DFT results

## LaIrSiP (space group P4/nmm), (001) surface plane, P-terminated, with La beneath
r2SCAN meta-GGA results
work function Φ: 4.0 eV

## CuCrZrS4 (space group Imma), (110) surface plane, terminated by a half layer of Cu, with S beneath, from the bulk band edges
HSE06 hybrid DFT results
IP: 5.8 eV

## ScTaS4 (space group P2/m)
HSE06 hybrid DFT results
calculated monolayer band gap: 0.84 eV

## C30H20Co2N6O8 (space group P-1)
r2SCAN+rVV10 results
energy cost of exfoliation per unit area (ΔE_exf): 15.1 meV/Å^2
exfoliation energy E_exf: 18 meV atom⁻¹
monolayer IP: 3.81 eV
monolayer EA: 2.38 eV

## mullite-type Bi2Al4O9, chlorine-for-oxygen substitution, Wyckoff position 2d (0, 0.5, 0.5)
r2SCAN with HSE06 band edges results
remark: further charges may be stable
300 K emission peak width (FWHM) for capture of a VBM hole by the 0 charge state: 0.59 eV

## PuS (space group R-3m), (0001) surface plane, terminated by a half layer of S, with Pu beneath
r2SCAN meta-GGA results
magnetization integrated within the sphere around each topmost Pu atom: 4.91 μB

## Y2Fe2O7 (space group Fd-3m)
r2SCAN meta-GGA results
average volume per atom: 11 Å³ per atom

## VOF3 (space group P21/c), (001) surface, ending in F over F, from the bulk band edges
HSE06 hybrid DFT results
electron affinity (EA): 6.0 eV

## PtP2S6 (space group C2), nitrogen-for-sulfur substitution, Wyck. 4c, x/a = 0.24, y/b = -0.0, z/c = 0.76
r2SCAN+rVV10 with HSE06 band edges results
remark: further charges may be stable
N_unpaired (q = 0): 1
N_unpaired (q = -1): 0.00

## CdTe, interstitial gold diffusion, q=+1
HSE06 hybrid DFT results
remark: this method missed its lab check
three-dimensional diffusion barrier: 0.50 eV

## β-MoB (space group Cmcm), (010) surface plane, Mo-terminated, with B beneath
r2SCAN meta-GGA results
work function Φ: 4.1 eV

## ordered CdSe0.2S0.8 (space group R3m), iron-for-cadmium substitution, Wyckoff 3a (0, 0, 0), at the chemical potential limit that most favors the defect
r2SCAN+rVV10 with HSE06 band edges results
defect formation energy at mid-gap: 0.25 eV

## KNaS (space group Pnma), Mg on Na's site
HSE06 hybrid DFT results
(+/0) charge transition level above the VBM: 3.54 eV
(+/0) charge transition level below the CBM: 0.07 eV

## YPd5As (space group P4/mmm), (100) surface, ending in Pd3As over YPd2
r2SCAN meta-GGA results
work function Φ: 4.8 eV

## TmMoO4F (space group C2/m), missing oxygen atom, on the 8j site with fractional coordinates 0.21, 0.31, 0.16
r2SCAN with HSE06 band edges results
remark: further charges may be stable
0–0 transition energy for hole capture starting from charge state +1: 3.37 eV
relaxation energy E_rel (hole capture, initial charge +1): 1.55 eV
average phonon energy for hole capture in charge state +1: 65 meV
S (Huang–Rhys, lower bound) for h⁺ capture at q = +1: 23.9
classical barrier height E_b for nonradiative h⁺ capture at q = +1: 0.53 eV
PL peak position for radiative hole capture by the +1 charge state: 1.82 eV

## ordered GeSe0.75S0.25 (space group P-1), nitrogen-for-selenium substitution, Wyckoff position 2i (0.3, 0.81, 0.85), at the chemical potential limit that most favours the defect
r2SCAN+rVV10 with HSE06 band edges results
remark: further charges may be stable
ΔE_f(q = +1) with the Fermi energy at the VBM: 2.62 eV
ΔE_f(q = 0) with the Fermi energy at the VBM: 2.29 eV
ΔE_f(q = -1) with the Fermi energy at the VBM: 2.45 eV